{"formula": "CaPtSi(1 1 2) surface", "sg": "I4_1md", "xc": "PET-MAD", "transition-state energy for splitting N2 by a learned potential, which relaxed the structures [eV]": 1.70, "adsorption energy of whole N2 by a learned potential, which relaxed the structures [eV]": -0.20, "energy of N2's fragments side by side by a learned potential, which relaxed the structures [eV]": -0.97}
{"formula": "Nb2TcRhAs2", "sg": "P21/m", "case": "(10-1) surface", "xc": "PET-MAD", "transition-state energy for splitting N2 by a learned potential, which relaxed the structures [eV]": 0.58, "adsorption energy of whole N2 by a learned potential, which relaxed the structures [eV]": -0.95, "energy of N2's fragments side by side by a learned potential, which relaxed the structures [eV]": -0.87}
{"formula": "ErZrRu2(0 0 1) surface", "sg": "P4/mmm", "xc": "PET-MAD", "transition-state energy for splitting N2 by a learned potential, which relaxed the structures [eV]": -0.02, "adsorption energy of whole N2 by a learned potential, which relaxed the structures [eV]": -1.08, "energy of N2's fragments side by side by a learned potential, which relaxed the structures [eV]": -0.55}
{"formula": "ThIrSn(11-21) surface", "sg": "P-62m", "xc": "PET-MAD", "transition-state energy for splitting N2 by a learned potential, which relaxed the structures [eV]": 0.29, "adsorption energy of whole N2 by a learned potential, which relaxed the structures [eV]": -0.72, "energy of N2's fragments side by side by a learned potential, which relaxed the structures [eV]": -0.71}
{"formula": "ThNi5(10-10) surface", "sg": "P6/mmm", "xc": "PET-MAD", "transition-state energy for splitting N2 by a learned potential, which relaxed the structures [eV]": 0.32, "adsorption energy of whole N2 by a learned potential, which relaxed the structures [eV]": -1.26, "energy of N2's fragments side by side by a learned potential, which relaxed the structures [eV]": -1.83}
{"formula": "Mo4TcP5(0 0 1) surface", "sg": "Amm2", "xc": "PET-MAD", "transition-state energy for splitting N2 by a learned potential, which relaxed the structures [eV]": 1.52, "adsorption energy of whole N2 by a learned potential, which relaxed the structures [eV]": -0.85, "energy of N2's fragments side by side by a learned potential, which relaxed the structures [eV]": 0.30}
{"formula": "orthorhombic molybdenum hemicarbide(1 1 1) surface", "xc": "PET-MAD", "transition-state energy for splitting N2 by a learned potential, which relaxed the structures [eV]": -1.05, "adsorption energy of whole N2 by a learned potential, which relaxed the structures [eV]": -1.64, "energy of N2's fragments side by side by a learned potential, which relaxed the structures [eV]": -3.09}